r2SCAN gives CO<sub>2</sub> (space group No. 72) a min. optical phonon freq. at Γ (imag. as negative) of -190.4 cm⁻¹, a mean electronic dielectric constant ε<sub>∞</sub> of 3.158 and a long-wavelength refractive index n<sub>∞</sub> averaged over polarisation directions of 1.777. Experimentally, CO2 (cubic) has a refractive index of 1.4 (at 589 nm, solid CO2).
r2SCAN gives InBiO2 (space group P63/mmc) (-3.6% biaxial strain in the (11-20) plane) a min. optical phonon freq. at Γ (imag. as negative) of 25.56 cm⁻¹.
r2SCAN+D4 predicts that SrCdO2 (space group No. 62) has a min. optical phonon freq. at Γ (imag. as negative) of 62.89 cm⁻¹.
PET-OMat-S (machine-learned potential) predicts that LaYHgZn (space group No. 216) has a min. optical phonon freq. at Γ (imag. as negative) of 62.37 cm⁻¹.
PBEsol+U predicts that Rb<sub>2</sub>VMnF<sub>6</sub> (space group No. 225) has a min. optical phonon freq. at Γ (imag. as negative) of 74.96 cm⁻¹.
HSE06 gives Zr<sub>3</sub>SiS (space group No. 63) a min. optical phonon freq. at Γ (imag. as negative) of 106.8 cm⁻¹.
PBEsol predicts that Y<sub>4</sub>Al<sub>3</sub>GaO<sub>12</sub> (space group No. 2) has a min. optical phonon freq. at Γ (imag. as negative) of 123.5 cm⁻¹.
r2SCAN gives Cs2NaRhF6 (space group No. 225) a min. optical phonon freq. at Γ (imag. as negative) of 77.00 cm⁻¹, a mean electronic dielectric constant ε<sub>∞</sub> of 2.484, a long-wavelength refractive index n<sub>∞</sub> averaged over polarisation directions of 1.576 and an optical birefringence (extraordinary minus ordinary) of 0.000.
PBEsol gives Zr<sub>2</sub>W (space group No. 12) (at the lattice parameters of Ti<sub>2</sub>W) a min. optical phonon freq. at Γ (imag. as negative) of 94.03 cm⁻¹.
PBEsol predicts that Cu2SnTe3 (space group Imm2) (+2% biaxial strain in the (010) plane) has a min. optical phonon freq. at Γ (imag. as negative) of 46.92 cm⁻¹.
r2SCAN gives Ti<sub>2</sub>S (space group No. 194) (at the lattice parameters of Ti<sub>2</sub>Se) a min. optical phonon freq. at Γ (imag. as negative) of 108.0 cm⁻¹.
PBEsol gives Ti<sub>3</sub>C<sub>2</sub>N (space group No. 164) (at the lattice parameters of Zr<sub>3</sub>C<sub>2</sub>N) a min. optical phonon freq. at Γ (imag. as negative) of 38.55 cm⁻¹.
MACE-MPA-0+D3(BJ) (machine-learned potential) gives C<sub>6</sub>N<sub>6</sub>O<sub>3</sub> (space group No. 176) (under 2 GPa) (remark: doubtful: it relaxed to a cell whose proportions differ from the given one's by over 8%) a min. optical phonon freq. at Γ (imag. as negative) of 52.84 cm⁻¹.
r2SCAN predicts that Ta<sub>4</sub>Mo (space group No. 166) (+2.25% axial strain in the [11-20] direction) has a min. optical phonon freq. at Γ (imag. as negative) of 120.2 cm⁻¹.
PET-OMat-S (machine-learned potential) predicts that Rh<sub>3</sub>Ga<sub>2</sub>Al (space group No. 123) (at the lattice parameters of Co<sub>3</sub>Ga<sub>2</sub>Al) has a min. optical phonon freq. at Γ (imag. as negative) of 132.2 cm⁻¹.
PET-MAD-S 1.6 (machine-learned potential) predicts that Ti<sub>2</sub>Mo<sub>2</sub>C<sub>3</sub>N (space group No. 65) has a min. optical phonon freq. at Γ (imag. as negative) of 105.4 cm⁻¹.
PBEsol predicts that LiSbS (space group No. 11) has a min. optical phonon freq. at Γ (imag. as negative) of 39.52 cm⁻¹.
PBEsol predicts that KNa<sub>2</sub>CuO<sub>2</sub> (space group No. 139) has a min. optical phonon freq. at Γ (imag. as negative) of 100.3 cm⁻¹, a κ<sub>l</sub>,avg (300 K) of 2.378 W/m-K, an in-plane (⊥ c) lattice thermal conductivity at 300 K of 2.658 W/m-K and an isotopically pure lattice thermal conductivity κ<sub>pure</sub> at 300 K, averaged over x, y and z of 2.388 W/m-K.
HSE06 gives Ga2S2Te (space group Cc) (-1.5% uniaxial strain along [100]) a min. optical phonon freq. at Γ (imag. as negative) of 55.94 cm⁻¹.
PET-MAD-S 1.6 (machine-learned potential) predicts that Al<sub>4</sub>PAsSb<sub>2</sub> (space group No. 160) ([1-100], [11-20] shear strain component = +3.6%) has a min. optical phonon freq. at Γ (imag. as negative) of 45.63 cm⁻¹.
PBEsol gives K<sub>2</sub>TeO<sub>4</sub> (space group No. 139) a min. optical phonon freq. at Γ (imag. as negative) of 131.0 cm⁻¹, a mean electronic dielectric constant ε<sub>∞</sub> of 3.591 and a long-wavelength refractive index n<sub>∞</sub> averaged over polarisation directions of 1.895.
r2SCAN gives HgCu<sub>4</sub> (space group No. 87) (-1% axial strain in the [110] direction) a min. optical phonon freq. at Γ (imag. as negative) of 103.4 cm⁻¹.
PBEsol predicts that 2H-SiC (space group P63mc) has a min. optical phonon freq. at Γ (imag. as negative) of 252.1 cm⁻¹, a κ<sub>l</sub>,avg (300 K) of 492.7 W/m-K, an in-plane (⊥ c) lattice thermal conductivity at 300 K of 514.5 W/m-K, a lattice thermal conductivity κ<sub>L</sub> along c at 300 K of 449.2 W/m-K and an isotopically pure lattice thermal conductivity κ<sub>pure</sub> at 300 K, averaged over x, y and z of 558.2 W/m-K. Measurements on SiC (6H, P63mc) find a thermal conductivity of 4.9 W/(cm K) (in the basal plane, 298 K) and a thermal conductivity of 273 W/(m K) (single crystal, along c, 300 K, semi-insulating). Measurements on SiC (α, P63mc) find a thermal conductivity of 500 W/(m K) (298 K).
PBEsol predicts that Ta<sub>2</sub>Au (space group No. 69) (at the lattice parameters of Ta<sub>2</sub>Pd) has a min. optical phonon freq. at Γ (imag. as negative) of 79.78 cm⁻¹.